Within r2SCAN+rVV10, a surface Cu atom (bonded to H and 9 Cu; 0.1 Å above the adsorbate-free surface's top heavy atom) beside intact adsorbed SiH(NMe2)3 on bare Cu(111) (coverage 1.14 per nm²) is found to have a bond length Cu-H of 1.70 Å, a shortest bond length Cu-Cu of 2.53 Å and a longest bond length Cu-Cu of 2.55 Å.